## gas-phase dissociative ionization e⁻ + ScCp2H → ScCp2⁺ + H + 2 e⁻
B2GP-PLYP-D3(BJ)//ωB97X-D3(BJ) results
remark: not checked against measurements
thermodynamic threshold (T = 0 K): 7.96 eV

## gas-phase dissociative ionization e⁻ + Y(iPr)Cl2 → Y(iPr)Cl + Cl⁺ + 2 e⁻
CCSD(T)//ωB97X-D3(BJ) results
remark: not checked against measurements
thermodynamic threshold (T = 0 K): 18.29 eV